Computed values

crystal, system, theory, remark, result
"NH₂/NH-terminated β-Si₃N₄(0001) (6.0 NH₂/nm², 6.0 NH/nm²)", "etch step (*N)2(*NH)Si(OH) + H2O(g) + H2O(g) → (*N)(*NH)Si(OH)2 + *NH + H2O(g) (H2O breaking the Si-N back bond (to *N), with a second H2O as the proton's relay), computational cell spanning 1.50 nm² in the surface plane", HSE06-D3(BJ)//r2SCAN+rVV10 with a CCSD(T) cluster correction, not checked against measurements, coadsorption energy E_coads of both reactant molecules (negative = bound) -0.96 eV; reaction energy ΔE_r (free reactants → free products) 1.02 eV; ΔE (separated reactants → adsorbed products) 0.71 eV
H/Si(111) at a coverage of one H on every top-layer Si atom, "etch step (*Si)GeCl3 + HF(g) + H2O(g) → *SiH + GeCl3F(g) + H2O(g) (HF breaking the last Ge-Si back bond, with H2O as the proton's relay), computational cell spanning 1.15 nm² in the surface plane", HSE06-D3(BJ)//r2SCAN+rVV10, not checked against measurements, coadsorption energy E_coads of both reactant molecules (negative = bound) -0.78 eV; reaction energy ΔE_r (free reactants → free products) 0.63 eV; ΔE (separated reactants → adsorbed products) 0.06 eV; product desorption energy (total for both gas molecules) 0.57 eV